Simulation summary

| formula | case | method | remark | quadrupole coupling C_Q of ¹¹⁵In [MHz] | field-gradient asymmetry η |
|---|---|---|---|---|---|
| amorphous 1:1:4 indium-gallium-zinc oxide | In atom (bonded to 6 O; 3.97 Å from the defect) at interstitial H (charge -1; as a hydroxyl; nearest metals Ga at 2.5 Å, Zn at 2.7 Å, In at 2.8 Å, Ga at 3.4 Å and Zn at 3.6 Å) | r2SCAN | such values missed their lab check, which had only other elements; a learned potential made the glass; metals trap two of the electrons, and in HSE06 such forms are almost never as stable as charge +1; includes a lasting rearrangement of the glass | 65 | 0.65 |